Simulation summary

| compound | space group | case | theory | Voronoi spin population of the atom [electrons] |
|---|---|---|---|---|
| 4H-SiC | P63mc | interstitial Mo, 4H polytype, charge +1, spin 1/2, about C3v symmetry, nucleus: C with 4 Si at 1.83 to 2.06 Å and 1 Mo at 2.19 Å, 2.19 Å from the atom with the most spin, mean of 3 alike | r²SCAN on HSE06 geometries | 0.065 |